W₃Mo₅ (space group Im3̄m), neutral V(Mo) (next to 2 Mo and 6 W), supercell of 32 atoms, under tungsten-rich conditions by hybrid DFT (HSE06) (remark: doubtful: it includes the strain energy of another functional's geometry) => formation energy 4.04 eV
La₆P₅S (space group C2/m), Hf(La) (site 2 of 2), on 1 of 18 sublattice sites by SG4 (remark: doubtful: it includes the strain energy of another functional's geometry) => substitution energy 1.19 eV
TaRu₆Al₅ (space group C2/m), Au(Ru) (next to 7 Al, 6 Ru and 1 Ta), on 1 of 18 sublattice sites by r2SCAN+rVV10 => density of states within about 0.4 eV of the Fermi level 0.514 states/eV per atom
Ti₂CO (space group I4₁/amd), P(C), on 1 of 8 sublattice sites by DFT (r2SCAN) => density of states within about 0.4 eV of the Fermi level 0.391 states/eV per atom